Simulation summary

Compound & Space group & Method & Remark & Energy of mixing from Ni5SiSe2 and Ni5SiS2 in the I4/mmm structure [meV/atom] \\
\hline
Ni10Si2SeS3 & Amm2 & SevenNet-0 (machine-learned potential) & doubtful: it includes the strain energy of another functional's geometry & 3.514 \\